Computed values

TlAl₂AsO₆ in Cmcm
functional: r2SCAN+rVV10
calculated VBM–CBM gap: 4.00 eV

Ta₃Si₂ in P4/mbm, without spin polarization
functional: PBE
V/N: 15.9 A^3/atom